DFT results

Compound; System; Functional; ZPE correction to the activation energy relative to the adsorbed state [eV]; Zero-point energy of the transition state relative to that of the isolated reactants [eV]; ΔZPE of adsorption prior to reaction [eV]; ΔZPVE from isolated reactants to isolated products [eV]
α-cristobalite SiO2(101) slab with 4.9 single Si–OH groups per square nanometer of surface; "reaction O-B(OEt)2* + H2O → O-B(OH)(OEt)* + EtOH (co-reactant's ligand exchange; following O-H* + B(OEt)3 → O-B(OEt)2* + EtOH; the grafted B is bonded to one O of the surface), 1.63 nm² supercell"; r2SCAN+rVV10; -0.12; 0.01; 0.12; 0.08